Calculated properties

| compound | space group | system | theory | remark | result |
|---|---|---|---|---|---|
| CuAu-I ordered GaInAs<sub>2</sub> | P-4m2, No. 115 | Te<sub>As</sub>-Zn<sub>Ga</sub>, In and Ga in alternate (001) planes (the real alloy is mostly random), charge 0, atom: Te with 1 Ga at 2.69 Å, 1 Zn at 2.74 Å and 2 In at 2.82 to 2.83 Å, part of the defect | HSE06 ΔSCF on r2SCAN geometries | such values missed their lab check, which had only other elements; one k-point can split like atoms by about 0.3 eV | ΔE<sub>B</sub>(Te 3d) relative to Te_As (q = +1) -0.40 eV |
| Si(100)-(2×1):Br (one Br on each dimer atom) with 0.8 Br per nm² replaced by F | - | reaction Br(surface) + HF(g) → F(surface) + HBr(g), 1.18 nm² cell | HSE06//r2SCAN+rVV10 | r2SCAN+rVV10 missed its lab check on metals | coverage-averaged reaction energy, 0 → this coverage -0.23 eV |
| the reaction Co(iPr-dad)2* → Co(CH3CH(CH3)NCHCNCH(CH3)CH3)(iPr-dad)* + H* on Co/Si-terminated CoSi(100) precovered with 1.9 N(CH3)2 per nm² | - | 1.56 nm² cell, iPr-dad: 1,4-diisopropyl-1,4-diazabutadiene | harmonic transition-state theory on rev-vdW-DF2 | this method missed its lab check on clean surfaces' barriers; any barrier to entering the layer is left out; may be too fast, as any rise to the separated fragments isn't counted | log10 of the reactive sticking coefficient at 300 °C, neglecting site blocking by the layer -0.3 |
| bare β-Ga2O3(010) | - | ordered monolayer of the carboxylic acid C13H26O2 (R-COOH → RCOO* + H*, R = dodecyl, H* on a surface anion), 2.91 molecules per nm², 2 per cell | optB88-vdW on rev-vdW-DF2 geometries | this kind of calculation missed its lab check; such changes were mostly too negative | WF shift vs. uncoated substrate (flat-band vacuum-level step) -1.51 eV |
| cubic GaP | - | point defect Ir<sub>Ga</sub>, net spin 1 μB at charge +1 and 0 μB at charge 0 | DD-r2SCAN | the spin is unsure; a lower electronic state was found; such barriers missed their lab check, and real ones can be far lower | hole capture barrier from Marcus theory (initial charge state 0) 0.23 eV |
| cubic In<sub>2</sub>O<sub>3</sub> | - | point defect Au<sub>In</sub>, charge +1, spin 1/2, on the In site with 6 O at a mean 2.18 Å, about Ci symmetry, nucleus: O with 3 In at 2.13 to 2.20 Å and 1 Au at 2.27 Å, 2.27 Å from the atom with the most spin, mean of 2 alike | r2SCAN on HSE06 geometries | this charge is never the stable one; in a test radical the isotropic part was over 25% off the all-electron value | ¹⁷O A<sub>iso</sub> -90.1 MHz; anisotropic ¹⁷O hyperfine coupling constant b (A∥ = a + 2b) -37.9 MHz |
| hexafluorobutadiene adsorbed on bare GaN(10-10) | - | coverage 1.01 per nm², intact | r2SCAN+rVV10 | - | distortion energy of the surface on adsorption 2.35 eV; ΔE<sub>def</sub> of the adsorbate 6.92 eV; interaction energy between the deformed adsorbate and the deformed surface -12.83 eV; non-local van der Waals contribution to the adsorption energy -0.59 eV |
| 4H-SiC | - | vanadium substitutional on Si neighboring the C vacancy, 4H polytype, charge +1, spin 1, on the hexagonal site of C and the hexagonal site of Si, about C3v symmetry, nucleus: Si with 4 C at 1.88 to 1.91 Å, 5.23 Å from the atom with the most spin, mean of 6 alike | r2SCAN on HSE06 geometries | rough, as it's sensitive to the k-mesh; the isotropic part lacks core polarization | ²⁹Si a<sub>iso</sub> -1.89 MHz; b(²⁹Si) (A∥ = a + 2b) -0.60 MHz |